r2SCAN gives Ru2GaSn (space group P4/mmm) an average volume per atom of 15.0 Å3/atom.
r2SCAN+rVV10 gives Nb2Te3Se (space group P-6m2) an average volume per atom of 26.4 Å3/atom.
r2SCAN gives La2Cu4AlSi3 (space group P-4m2) an average volume per atom of 17.3 Å3/atom.
r2SCAN gives Ca2Sb2O6(O2) (space group P-1) an average volume per atom of 14.2 Å3/atom.
r2SCAN predicts that ScZrBi (space group I4/mmm) has an average volume per atom of 24.3 Å3/atom.
r2SCAN gives Sr5Tl3 (space group I4/mcm) an average volume per atom of 39.3 Å3/atom.
r2SCAN gives V5W4 (space group P-3m1) an average volume per atom of 14.3 Å3/atom.
r2SCAN predicts that TiNiRhSn (space group F-43m) has an average volume per atom of 14.9 Å3/atom.
r2SCAN gives CsLiSnO3 (space group P21/m) an average volume per atom of 15.8 Å3/atom.
r2SCAN+U gives KMn2Ti2O7 (space group Imm2) an average volume per atom of 12.6 Å3/atom.
r2SCAN predicts that Au6ZnGa (space group P-1) has an average volume per atom of 17.8 Å3/atom.
r2SCAN gives NbV4Mo3 (space group Pmmm) an average volume per atom of 14.6 Å3/atom.
r2SCAN gives Y3Zn (space group Cmcm) an average volume per atom of 28.6 Å3/atom.
r2SCAN gives Cu6Zn2Ge (space group P-1) an average volume per atom of 12.3 Å3/atom.
r2SCAN gives TaPt8Ga2 (space group C2/m) an average volume per atom of 15.3 Å3/atom.
r2SCAN gives Mg2AgSn (space group P4/mmm) an average volume per atom of 20.9 Å3/atom.
r2SCAN gives TlAgMgF6 (space group P42nm) an average volume per atom of 14.4 Å3/atom.
r2SCAN+rVV10 gives FrAg3O2 (space group P-3m1) an average volume per atom of 24.0 Å3/atom.
r2SCAN predicts that Sc2MgRh4In (space group P4/mmm) has an average volume per atom of 16.0 Å3/atom.
r2SCAN gives RbPt3AlO8 (space group Cm) an average volume per atom of 11.9 Å3/atom.
r2SCAN+rVV10 gives LaGdCl3 (space group C2/m) an average volume per atom of 28.4 Å3/atom.
r2SCAN predicts that GaSn (space group Pm-3m) has an average volume per atom of 22.8 Å3/atom.
r2SCAN predicts that YMg2Ni (space group Cmcm) has an average volume per atom of 20.7 Å3/atom.
r2SCAN predicts that Zr6NbZn5 (space group Immm) has an average volume per atom of 18.8 Å3/atom.